DFT results

According to GGA-PBEsol, the band of the Si-O stretch of O bonded to La and Si (the lower in wavenumber of 2 such; one mode per cell) at the reacting site after the step La-O-H* + Hf(NMe2)4 → La-O-Hf(NMe2)3* + HNMe2 (earlier: LaCp3 binds at O-H and loses Cp as CpH, then H2O replaces the grafted group's Cp with OH, releasing CpH (twice)) on alpha-cristobalite SiO2 (101) surface carrying 4.9 × 10¹⁴ single silanols/cm² (cell covering 1.6 square nanometres) (remark: such values missed their lab check in r2SCAN+rVV10; another conformer than in r2SCAN+rVV10; other bonds also changed, which the equation doesn't show; the product may have lower forms) has a harmonic wavenumber of 978 cm-1.
At the r2SCAN ΔSCF on r2SCAN+rVV10 geometries level, an N atom (bonded to 2 C and Zr, and to Al of the surface) of intact adsorbed ZrCp(NMe2)3 on bare RuAl(110) (coverage 1.00 per nm²) (remark: not checked against measurements) shows a core-level N 1s binding-energy shift (relative to N bonded to 2 C and Zr in gaseous ZrCp(NMe2)3, a mean over 3 such atoms, after adding the adsorbate-free surface's work function) of 0.37 eV, an initial-state part of the N 1s shift (relative to N bonded to 2 C and Zr in gaseous ZrCp(NMe2)3, a mean over 3 such atoms, after adding the adsorbate-free surface's work function) of 2.43 eV and a final-state (screening) part of the N 1s shift (relative to N bonded to 2 C and Zr in gaseous ZrCp(NMe2)3, a mean over 3 such atoms, after adding the adsorbate-free surface's work function) of -2.06 eV.